First-principles data

[r2SCAN+rVV10] BaAu2Ge (I-42d, no. 122), (101)-oriented surface: surface energy = 0.31 J/m²
[PBEsol+DMFT at 600 K with no U on the anions and a fixed double counting, paramagnetic] Cu2TaNiS4 (P-42m, no. 111), double counting: fixed, bands: pbesol, kelvin: 600: paramagnet's gap by DMFT = 0.4 eV, paramagnet's largest lasting local moment along one axis by DMFT = 0.80 μB, largest instantaneous local moment along one axis by DMFT = 1.06 μB
[r2SCAN] MnCoIrSi (P4/nmm, no. 129): volume = 12.2 Å³ per atom
[DFT (r2SCAN)] Ga2V2S5 (P-3m1, no. 164), start: r²SCAN: band gap of the r2SCAN run from which G0W0 starts = 0.49 eV
[r2SCAN+U] BeMnCrO4 (P21/c, no. 14): formation energy = -2.45 eV per atom
[r2SCAN] Ti3B (I4/mmm): density = 4.55 g/cm³, energy above competing phases = 216 meV/atom, cohesive energy = 5.29 eV/atom, states at Fermi level = 0.68 per eV per atom
[r2SCAN] Hf12Re3Ir49 (I4/mmm, no. 139): bulk modulus = 317 GPa
[r2SCAN+U] LiCr2NbVO8 (Cc, no. 9): density = 4.31 g/cm³, energy above competing phases = 119 meV/atom
[r2SCAN+rVV10] Zr2Te5 (P21/m, no. 11): formation energy = -0.92 eV per atom
[r2SCAN] YZn2MoO6 (C2/m, no. 12): formation energy = -2.27 eV per atom
[r2SCAN+rVV10] Cu(OH)Br (I4/mmm, no. 139) (remark: the magnetic order is undecided): net magnetic moment = 0.20 μB per atom
[r2SCAN+rVV10] Ru2VO7 (P21/c, no. 14): largest atomic moment = 0.91 μB, magnetisation = 0.00 T, size of the spin polarisation at Fermi level = 0.00 %, lead of parallel spins over the best other order = -77 meV per magnetic atom